crystal  symmetry  method  result
CaGa2SnO6  R-3, no. 148  r2SCAN  closest Ga–O contact distance 1.93 Å; closest Sn–O contact distance 2.07 Å; closest Ca–O contact distance 2.38 Å
Li3CuV4O12  C2, no. 5  r2SCAN  closest V–O contact distance 1.65 Å; closest Cu–O contact distance 1.93 Å; closest Li–O contact distance 1.97 Å
Sr2Mn2O5  Cmmm  r2SCAN+U  closest Mn–O contact distance 1.82 Å; closest Sr–O contact distance 2.66 Å
TiPtCuIn  F-43m, no. 216  r2SCAN  closest Pt–In contact distance 2.74 Å; closest Ti–Cu contact distance 2.74 Å; closest Ti–Pt contact distance 2.74 Å
Y6In2ON  Fm-3m, no. 225  r2SCAN  closest Y–N contact distance 2.37 Å; closest Y–O contact distance 2.42 Å; closest Y–In contact distance 3.39 Å
Fe2PtO6  Pnnm, no. 58  r2SCAN+U  closest Fe–O contact distance 1.89 Å; closest Pt–O contact distance 1.96 Å
La2Ni4GaP3  P-4m2  r2SCAN  closest Ni–P contact distance 2.35 Å; closest Ni–Ga contact distance 2.36 Å; closest La–P contact distance 3.08 Å
Ta2V3P2  C2/m, no. 12  r2SCAN  closest V–P contact distance 2.35 Å; closest Ta–P contact distance 2.55 Å
Ba5Cu2S6  Pbam, no. 55  r2SCAN+rVV10  closest Cu–S contact distance 2.25 Å; closest Ba–S contact distance 3.07 Å
LaPdZnGa2  I-4m2, no. 119  r2SCAN  first-neighbor distance r(Ga–Ga) 2.51 Å; closest Pd–Ga contact distance 2.55 Å; closest Zn–Ga contact distance 2.55 Å; closest La–Ga contact distance 3.35 Å
NASICON-type Ti2(PO4)3  -  r2SCAN  closest P–O contact distance 1.52 Å; closest Ti–O contact distance 1.91 Å
Rb3TlTe2  Ibam, no. 72  r2SCAN+rVV10  closest Tl–Te contact distance 3.45 Å; closest Rb–Te contact distance 3.54 Å